Computed values

With PBEsol, we obtain for CaMg5Cu2 (space group Immm) a lowest optical phonon at the zone centre (negative if imaginary) of 98.87 cm⁻¹. With MACE-MPA-0 (machine-learned potential), we obtain for the Ag_Rh defect in Ba-Rh-In compound BaRh2In9 (space group P6/mmm) (1 of 4 replaced) a substitution energy of 1.49 eV. With r²SCAN+rVV10, we obtain for BaCo2Rh2Sn4Sr (space group Imma) a formation energy of -0.37 eV/atom. With DD-r²SCANH, we obtain for the Sb_Se defect in Se4Sr5Te (space group I4/m) (1 of 16 replaced) a theoretical gap between filled and empty levels of 1.598 eV, a net spin moment of the cell of 1 μB and a largest spin moment on one atom of 0.539 μB. Calculations on N substituting for S in a sheet of HfSn2S2Se4 (1 in 6) with PBEsol yield a work function of 6.00 eV. With HSE06, we obtain for LaIr2Al3 (space group Cmcm) (remark: doubtful: it includes the strain energy of another functional's geometry) a formation energy of -0.99 eV/atom. With SevenNet-l3i5 (machine-learned potential), we obtain for the Bi_S defect (site 2 of 3) in CuLa3S7Si (space group P63) (1 of 14 replaced) a substitution energy of 3.74 eV. With optPBE-vdW, we obtain for the Mo-Ni compound MoNi7 (space group Fm-3m) a density of states within about 0.4 eV of the Fermi level of 1.452 states/eV per atom, a spin polarisation near the Fermi level of -12.84 % and a largest spin moment on one atom of 0.489 μB. With LDA, we obtain for P substituting for Ru in RuO2 (space group P42/mnm) (1 in 8) a density of states within about 0.4 eV of the Fermi level of 0.645 states/eV per atom. With PBEsol, we obtain for the neutral V_C defect (next to 2 Ta and 4 Ti) in tantalum titanium carbide TaTi3C4 (space group Cmmm) (pure-element reservoirs, 32-atom supercell) a formation energy of 0.83 eV. Calculations on the francium sodium thallium chloride Fr2NaTlCl6 (space group Fm-3m) with PET-MAD-S 1.6 (machine-learned potential) yield a formation energy of -1.81 eV/atom. Calculations on the neutral V_S defect (site 3 of 3) in barium mercury sulfide Ba2HgS3 (space group Pnma) (48 atoms/cell) with HSE06 yield a theoretical widest gap near the Fermi level of 2.064 eV and a theoretical gap between filled and empty levels of 2.064 eV.